Computed values

## InGaP₂ (001) [P4̄m2] [zincblende (100)] with a MgSiAs₂ (001) [I4̄2d] overlayer, fit 3
r2SCAN+rVV10 with dielectric-dependent hybrid r2SCAN band edges results
remark: not checked against measurements
valence band discontinuity ΔEv (positive if higher in MgSiAs₂): 0.00 eV
conduction band discontinuity ΔEc (positive if higher in MgSiAs₂): 0.08 eV

## SiC (100) [F4̄3m] with a Sr₃GeO (010) [Pnma] overlayer
r2SCAN+rVV10 with HSE06 band edges results
valence band discontinuity ΔEv (positive if higher in Sr₃GeO): 1.36 eV
conduction band discontinuity ΔEc (positive if higher in Sr₃GeO): -0.21 eV

## InP (100) [F4̄3m] with a SrTiO₃ (100) [Pm3̄m] overlayer
r2SCAN+rVV10 with HSE06 band edges results
valence band discontinuity ΔEv (positive if higher in SrTiO₃): -0.93 eV
conduction band discontinuity ΔEc (positive if higher in SrTiO₃): 1.02 eV

## R-3m Bi2Te3(0001) on Pnma MoO3(100)
r2SCAN+rVV10 with HSE06 band edges results
valence band discontinuity ΔEv (positive if higher in Bi₂Te₃): 2.93 eV
conduction band discontinuity ΔEc (positive if higher in Bi₂Te₃): -0.19 eV

## RbHoSe₂ (112̄0) [R3̄m] with a Bi₂OS₂ (001) [P4/nmm] overlayer
r2SCAN+rVV10 with HSE06 band edges results
remark: 4f levels left out
valence band discontinuity ΔEv (positive if higher in Bi₂OS₂): -0.17 eV
conduction band discontinuity ΔEc (positive if higher in Bi₂OS₂): -2.07 eV

## FeGa₃ (001) [P4₂/mnm] with a CaS (100) [Fm3̄m] overlayer
r2SCAN+rVV10 with HSE06 band edges results
valence band discontinuity ΔEv (positive if higher in CaS): -1.54 eV
conduction band discontinuity ΔEc (positive if higher in CaS): 0.95 eV

## FeSe₂ (010) [Pnnm] with a Ta₂O₅ (100) [C2/c] overlayer
r2SCAN+rVV10 with HSE06 band edges results
valence band discontinuity ΔEv (positive if higher in Ta₂O₅): -3.06 eV
conduction band discontinuity ΔEc (positive if higher in Ta₂O₅): 0.06 eV

## ZnGeAs₂ (101) [I4̄2d] with an AgInS₂ (101) [I4̄2d] overlayer, fit 2
r2SCAN+rVV10 with HSE06 band edges results
remark: this method missed its lab check
valence band discontinuity ΔEv (positive if higher in AgInS₂): -0.61 eV
conduction band discontinuity ΔEc (positive if higher in AgInS₂): -0.17 eV

## Cu₃PSe₄ (110) [Pmn2₁] with a BaAu₂O₄ (100) [I4₁/a] overlayer
r2SCAN+rVV10 with HSE06 band edges results
valence band discontinuity ΔEv (positive if higher in BaAu₂O₄): -1.69 eV
conduction band discontinuity ΔEc (positive if higher in BaAu₂O₄): 0.24 eV

## Cd₂GeAs₄ (001) [Pnma] with a Sr₂ZnN₂ (110) [I4/mmm] overlayer
r2SCAN+rVV10 with HSE06 band edges results
valence band discontinuity ΔEv (positive if higher in Sr₂ZnN₂): -1.25 eV
conduction band discontinuity ΔEc (positive if higher in Sr₂ZnN₂): -0.36 eV

## Pnma Sr2Si(010) on P-3m1 BaMg2Bi2(0001)
r2SCAN+rVV10 with HSE06 band edges results
remark: this method missed its lab check
valence band discontinuity ΔEv (positive if higher in Sr₂Si): -0.16 eV

## Pnnm RuSb2(010) on R-3m Bi2Te2Se(0001)
r2SCAN+rVV10 with HSE06 band edges results
remark: this method missed its lab check
valence band discontinuity ΔEv (positive if higher in RuSb₂): 0.24 eV
conduction band discontinuity ΔEc (positive if higher in RuSb₂): 0.52 eV

## GaSe (0001) [P6̄m2] with a Bi₂OS₂ (001) [P4/nmm] overlayer
r2SCAN+rVV10 with HSE06 band edges results
valence band discontinuity ΔEv (positive if higher in Bi₂OS₂): 0.05 eV
conduction band discontinuity ΔEc (positive if higher in Bi₂OS₂): -1.07 eV

## Li₂CN₂ (101) [I4/mmm] with a FeSe₂ (010) [Pnnm] overlayer
r2SCAN+rVV10 with HSE06 band edges results
valence band discontinuity ΔEv (positive if higher in FeSe₂): 1.30 eV
conduction band discontinuity ΔEc (positive if higher in FeSe₂): -2.07 eV

## R-3m NaRhO2(0001) on 4H SiC(0001)A
r2SCAN+rVV10 with HSE06 band edges results
valence band discontinuity ΔEv (positive if higher in NaRhO₂): 1.07 eV
conduction band discontinuity ΔEc (positive if higher in NaRhO₂): 1.17 eV

## I-42d ZnGeP2(101) on I-42d CuGaS2(101), fit 2
HSE06 hybrid DFT results
remark: this method missed its lab check
valence band discontinuity ΔEv (positive if higher in ZnGeP₂): 0.24 eV
conduction band discontinuity ΔEc (positive if higher in ZnGeP₂): -0.08 eV

## AlInP₂ (001) [P4̄m2] [zincblende (100)] with a MgGeP₂ (001) [I4̄2d] overlayer, fit 2
r2SCAN+rVV10 results
remark: not checked against measurements
valence band discontinuity ΔEv (positive if higher in MgGeP₂): 0.01 eV
conduction band discontinuity ΔEc (positive if higher in MgGeP₂): -0.11 eV

## K₃Bi (0001) [P6₃/mmc] with a Cs₂O (0001) [R3̄m] overlayer
r2SCAN+rVV10 with HSE06 band edges results
remark: this method missed its lab check
valence band discontinuity ΔEv (positive if higher in Cs₂O): -0.51 eV

## Cu₂CdGeTe₄ (001) [I4̄2m] with a PbSe (100) [Fm3̄m] overlayer
r2SCAN+rVV10 with HSE06 band edges results
remark: this method missed its lab check
valence band discontinuity ΔEv (positive if higher in PbSe): -0.21 eV
conduction band discontinuity ΔEc (positive if higher in PbSe): -0.51 eV

## FeSe₂ (001) [Pnnm] with a MoS₂ (0001) [R3m] overlayer
r2SCAN+rVV10 with HSE06 band edges results
valence band discontinuity ΔEv (positive if higher in MoS₂): -0.08 eV
conduction band discontinuity ΔEc (positive if higher in MoS₂): -0.22 eV

## LiNbO₂ (0001) [P6₃/mmc] with a Ca₃BiN (110) [Pm3̄m] overlayer
r2SCAN+rVV10 with HSE06 band edges results
remark: this method missed its lab check
valence band discontinuity ΔEv (positive if higher in Ca₃BiN): 1.01 eV

## AgScSe₂ (0001) [P3̄m1] with a ZnSe (111)A [F4̄3m] overlayer
r2SCAN+rVV10 with HSE06 band edges results
valence band discontinuity ΔEv (positive if higher in ZnSe): -0.26 eV
conduction band discontinuity ΔEc (positive if higher in ZnSe): 0.73 eV

## AlGaAs₂ (001) [P4̄m2] [zincblende (100)] with a CaMg₂Bi₂ (0001) [P3̄m1] overlayer
r2SCAN+rVV10 with HSE06 band edges results
remark: this method missed its lab check
valence band discontinuity ΔEv (positive if higher in CaMg₂Bi₂): 0.88 eV

## ZnSnP₂ (101) [I4̄2d] with a MgSiAs₂ (101) [I4̄2d] overlayer, fit 2
r2SCAN+rVV10 with dielectric-dependent hybrid r2SCAN band edges results
remark: not checked against measurements
valence band discontinuity ΔEv (positive if higher in MgSiAs₂): -0.25 eV
conduction band discontinuity ΔEc (positive if higher in MgSiAs₂): -0.05 eV

## Cu₂ZnGeS₄ (001) [I4̄2m] with a K₃AuO (100) [Pm3̄m] overlayer
r2SCAN+rVV10 with HSE06 band edges results
valence band discontinuity ΔEv (positive if higher in K₃AuO): -0.48 eV
conduction band discontinuity ΔEc (positive if higher in K₃AuO): -0.74 eV

## ZnSnAs₂ (100) [I4̄2d] with a CuBr (100) [F4̄3m] overlayer, fit 3
r2SCAN+rVV10 results
remark: not checked against measurements
valence band discontinuity ΔEv (positive if higher in CuBr): 0.52 eV
conduction band discontinuity ΔEc (positive if higher in CuBr): 1.11 eV

## P3121 Te(10-10) on I4mm Pb2ZrTiO6(110) [perovskite (100)]
r2SCAN+rVV10 with HSE06 band edges results
valence band discontinuity ΔEv (positive if higher in Te): 1.28 eV
conduction band discontinuity ΔEc (positive if higher in Te): -1.47 eV

## SrF₂ (110) [Fm3̄m] with a Bi₂OS₂ (001) [P4/nmm] overlayer
r2SCAN+rVV10 with HSE06 band edges results
valence band discontinuity ΔEv (positive if higher in Bi₂OS₂): 4.22 eV
conduction band discontinuity ΔEc (positive if higher in Bi₂OS₂): -4.19 eV

## Al₄C₃ (0001) [R3̄m] with a CdSe (111)A [F4̄3m] overlayer
r2SCAN+rVV10 with HSE06 band edges results
valence band discontinuity ΔEv (positive if higher in CdSe): -0.25 eV
conduction band discontinuity ΔEc (positive if higher in CdSe): -1.00 eV

## PbSe (100) [Fm3̄m] with a SnO (001) [P4/nmm] overlayer
r2SCAN+rVV10 with HSE06 band edges results
remark: this method missed its lab check
valence band discontinuity ΔEv (positive if higher in SnO): 0.01 eV
conduction band discontinuity ΔEc (positive if higher in SnO): 0.09 eV

## TiO₂ (101) [I4₁/amd] with a Te₂O₅ (001) [P2₁] overlayer
r2SCAN+rVV10 with HSE06 band edges results
valence band discontinuity ΔEv (positive if higher in Te₂O₅): -0.23 eV
conduction band discontinuity ΔEc (positive if higher in Te₂O₅): -0.49 eV

## Pb₂ZrTiO₆ (110) [I4mm] [perovskite (100)] with an AlInP₂ (001) [P4̄m2] [zincblende (100)] overlayer
r2SCAN+rVV10 with HSE06 band edges results
valence band discontinuity ΔEv (positive if higher in AlInP₂): 1.94 eV
conduction band discontinuity ΔEc (positive if higher in AlInP₂): 1.01 eV